## amorphous In-Zn oxide (In:Zn = 2:1), O atom (bonded to 2 In and 1 Zn at 2.01 to 2.10 Å), defect-free, quenched sample 8
r2SCAN results
remark: such values missed their lab check; a learned potential made the glass
C_Q (e²qQ/h) of ¹⁷O: 5.50 MHz
electric-field-gradient (EFG) asymmetry η: 0.75

## EtOH adsorbed on GaN(10-10), with one F on each top Ga and one H on each top N, coverage 1.01 per nm², intact
r2SCAN+rVV10 in VASP results
remark: not checked against measurements
energy of adsorption, negative when adsorption is favorable: -0.93 eV

## bilayer-stepped 4H-SiC(0001̄), otherwise H-saturated, reaction H(g) + CH3* → CH4(g) (abstraction by a radical) at a surface Si atom at a step's edge, a neighbouring Si bears H, 2.62 nm² cell
RPBE//r2SCAN+rVV10 results
remark: not checked against measurements
adsorption energy before reaction (negative if bound): 0.08 eV
reaction energy from separated reactants to adsorbed products, before desorption: -1.51 eV
desorption energy of the volatile product: -0.07 eV

## orthorhombic IrSi in Pnma, orthorhombic, free-standing 1.33 nm diameter [010] nanowire, 32 atoms per repeat, as Ir16Si16, 300 K, current along the wire
PBEsol on rescaled r2SCAN geometries results
remark: not checked against measurements
G_ball: 11.5 G₀
G_ballistic/A: 0.643 ×10¹⁵ S/m²
ballistic conductance per area normalized to the bulk value: 0.927
conductivity relative to bulk at the same constant relaxation time: 0.601

## the reaction Al(CH3CH(CH2)CH3)3* → Al(CH3CH(CH2)CH3)2* + CH3CH(CH2)CH3* on Al/Ni-terminated NiAl(110) precovered with 1.2 iPr-dad per nm², 1.64 nm² cell, iPr-dad: 1,4-diisopropyl-1,4-diazabutadiene
RPBE//rev-vdW-DF2 results
remark: the reactant is unbound in this method, so this means little
E_TS − E_IS, with the adsorbed reactant as initial state: 1.19 eV

## a-In-Ga-O (cation ratio In:Ga = 1:2), O atom (bonded to 1 In and 2 Ga at 1.85 to 2.23 Å), defect-free, quenched sample 7
r2SCAN results
remark: such values missed their lab check; a learned potential made the glass
C_Q (e²qQ/h) of ¹⁷O: -5.13 MHz
electric-field-gradient (EFG) asymmetry η: 0.67

## otherwise H-covered diamond(111), reaction CH3* + H* → CH4(g) (recombinative desorption) at two neighbouring top atoms (C-CH3 and C-H), 0.88 nm² cell
r2SCAN+rVV10 results
remark: not checked against measurements
energy of the separated products relative to the initial state: 3.14 eV

## HfZrO₄ in Pc, monoclinic, pair made of an Al substitutional on Hf and a F substitutional on O, polar orthorhombic phase, Hf and Zr in alternate (001) planes, charge -1, spin 1/2, on the O site with 2 Hf and 1 Zr at a mean 2.11 Å, about C1 symmetry, nucleus: Zr with 6 O at 2.05 to 2.25 Å and 1 F at 2.56 Å, with the most spin
HSE06 results
remark: not checked against measurements
quadrupolar coupling constant of ⁹¹Zr: -55.7 MHz
EFG asymmetry (V_xx − V_yy)/V_zz: 0.64